{"compound": "orthorhombic BaSn2O3", "space_group": "Cmcm", "method": "HSE06", "theoretical band gap Eg [eV]": 1.4}
{"compound": "Zr8NO2", "space_group": "P-3m1", "system": "(10-10) surface, 17.5 Å film", "method": "r²SCAN+D3(BJ)", "density of states N(E) averaged over approximately EF ± 0.2 eV [states/eV per atom]": 0.755}
{"compound": "ZrTa2Nb3", "space_group": "P4/mmm", "system": "neutral N interstitial, 24-atom cell", "method": "HLE17", "density of states N(E) averaged over approximately EF ± 0.4 eV [states/eV per atom]": 1.342}
{"compound": "monoclinic ordered SiS1.5Se0.5", "space_group": "Cm", "system": "As atom occupying a S lattice site (site 2 of 3), substitution level 1/24", "method": "LDA", "theoretical E_LUMO − E_HOMO [eV]": 0.346}
{"compound": "rhombohedral Zr3Pd4", "space_group": "R-3", "system": "Ni atom occupying a Pd lattice site (site 2 of 3), substitution level 1/16", "method": "PBEsol", "substitutional energy [eV]": 0.9}
{"compound": "tetragonal Zr3RuFe2", "space_group": "P4/mmm", "system": "neutral Zr vacancy (14-fold site), 24-atom supercell", "method": "PBEsol", "mean outward relaxation of the nearest neighbours around the defect [angstrom]": -0.002, "largest host-atom relaxation distance [angstrom]": 0.261}
{"compound": "tetragonal Mn2B", "space_group": "I4/mcm", "system": "Co atom occupying a Mn lattice site, substitution level 1/16", "method": "PBEsol", "density of states N(E) averaged over approximately EF ± 0.4 eV [states/eV per atom]": 1.001, "DOS spin polarization near EF [%]": 5.36, "maximum site-projected spin moment [μ_B]": 0.806}
{"compound": "orthorhombic Sr2Rh4BiSb3", "space_group": "C222", "method": "r2SCAN", "lattice constant a [angstrom]": 6.533, "unit-cell parameter b [angstrom]": 6.602, "cell length c [angstrom]": 10.50}
{"compound": "tetragonal USiS", "space_group": "P4/nmm", "system": "neutral Si vacancy, 24-atom supercell", "method": "PBEsol", "density of states N(E) averaged over approximately EF ± 0.4 eV [states/eV per atom]": 1.732, "DOS spin polarization near EF [%]": 51.11, "net magnetic moment of the simulation cell (spin only) [μ_B]": 13.69, "maximum site-projected spin moment [μ_B]": 1.444}
{"compound": "Sn2GeS2Se4", "space_group": "C2/m", "system": "Bi substituting for Sn, 1 in 6", "method": "r²SCAN+D3(BJ)", "substitutional energy [eV]": 1.3}
{"compound": "tetragonal SnGe4C", "space_group": "I-4m2", "system": "Ga atom occupying a Ge lattice site (next to 2 Ge and 2 Sn), substitution level 1/20", "method": "r²SCAN+D3(BJ)", "density of states N(E) averaged over approximately EF ± 0.4 eV [states/eV per atom]": 0.135}
{"compound": "Ag2ZnSnS3Te", "space_group": "P1", "system": "Bi substituting for Te, 1 in 5", "method": "PBEsol", "remark": "doubtful: the moment doesn't fit the electron count, so bands are partly filled on this k-mesh", "net magnetic moment of the simulation cell (spin only) [μ_B]": 0.750, "maximum site-projected spin moment [μ_B]": 0.158}
{"compound": "rhombohedral Ca4RhAg3", "space_group": "R-3m", "method": "r2SCAN", "average volume per atom [Å³/atom]": 24}
{"compound": "SnCdHg2Se4", "space_group": "I-42m", "method": "WC", "CBM effective mass [mₑ]": 0.24}
{"compound": "rhombohedral AuCoS2", "space_group": "R-3m", "system": "(10-10) face, film 4.8 angstroms in thickness", "method": "r2SCAN", "remark": "doubtful: it includes the strain energy of another functional's geometry", "surface energy [J m⁻²]": 1.0}
{"compound": "Fe5Co3PtNi", "space_group": "P4mm", "system": "(110) surface, 7.7 Å film", "method": "EAM (force field)", "surface energy [J m⁻²]": 1.9}
{"compound": "rhombohedral Ru5Co2", "space_group": "R-3m", "system": "Ni atom occupying a Ru lattice site (site 3 of 3), with 20% nickel", "method": "rMS-RPBEl", "density of states N(E) averaged over approximately EF ± 0.4 eV [states/eV per atom]": 1.139, "DOS spin polarization near EF [%]": -9.87, "net magnetic moment of the simulation cell (spin only) [μ_B]": 3.364, "maximum site-projected spin moment [μ_B]": 1.809}
{"compound": "tetragonal Sc4SiGeO10", "space_group": "I-4m2", "method": "r2SCAN", "CBM effective mass [mₑ]": 0.73}
{"compound": "rhombohedral NiAgCu2", "space_group": "R3m", "system": "(11-20) face, film 6.6 angstroms in thickness", "method": "vdW-DF-cx", "work function [eV]": 4.3}
{"compound": "orthorhombic Rb3TaSe2Po2", "space_group": "Fmm2", "system": "(1 1 0) face, film 21.2 angstroms in thickness", "method": "r2SCAN", "ionization potential [eV]": 5.0}
{"compound": "triclinic Ta2AgF12", "space_group": "P-1", "system": "O atom occupying a F lattice site (site 4 of 6), substitution level 1/24", "method": "HSE06+D3(BJ)", "density of states N(E) averaged over approximately EF ± 0.4 eV [states/eV per atom]": 0.094}
{"compound": "rhombohedral MgSc2Au4In", "space_group": "R-3m", "system": "(11-20) face, film 4.7 angstroms in thickness", "method": "r2SCAN", "density of states N(E) averaged over approximately EF ± 0.2 eV [states/eV per atom]": 0.615}
{"compound": "tetragonal CaRh2Ge2", "space_group": "I4/mmm", "system": "(1 0 0) face, film 8.2 angstroms in thickness", "method": "r2SCAN", "surface energy [J m⁻²]": 1.5}
{"compound": "TaTiRu4Rh2Al4", "space_group": "I4mm", "method": "r2SCAN", "average volume per atom [Å³/atom]": 14}
{"compound": "tetragonal Zr2MoRh", "space_group": "P4/mmm", "system": "Nb atom occupying a Mo lattice site, substitution level 1/8", "method": "r²SCAN+SOC", "density of states N(E) averaged over approximately EF ± 0.4 eV [states/eV per atom]": 0.782}
{"compound": "hexagonal Ta2BP", "space_group": "P6_3/mmc", "method": "LDA", "density of states N(E) averaged over approximately EF ± 0.4 eV [states/eV per atom]": 0.236}
{"compound": "trigonal ordered PtS0.75Te1.25", "space_group": "P3m1", "system": "neutral S vacancy (site 2 of 3), vs. pure elements, 36 atoms/cell", "method": "r²SCAN+rVV10", "energy of formation [eV]": 1.7}
{"compound": "monoclinic Co3Ga4", "space_group": "C2/m", "method": "PBEsol", "average volume per atom [Å³/atom]": 13}
{"compound": "orthorhombic La2AlSi", "space_group": "Pmc2_1", "system": "neutral La vacancy (15-fold site), 32-atom supercell", "method": "r2SCAN", "density of states N(E) averaged over approximately EF ± 0.4 eV [states/eV per atom]": 0.815}
{"compound": "monoclinic CdZn3S2Se2", "space_group": "Cm", "system": "(0 1 0) face, film 9.9 angstroms in thickness", "method": "SOGGA", "ionization potential [eV]": 5.7}
{"compound": "cubic NbVMo2", "space_group": "Fm-3m", "system": "neutral Mo antisite on the Nb site, 32-atom supercell", "method": "PBEsol", "density of states N(E) averaged over approximately EF ± 0.4 eV [states/eV per atom]": 0.699}
{"compound": "Hf2FeIr2CoGa2", "space_group": "P-4m2", "method": "WC", "remark": "doubtful: it includes the strain energy of another functional's geometry", "enthalpy of formation [eV atom⁻¹]": -0.6}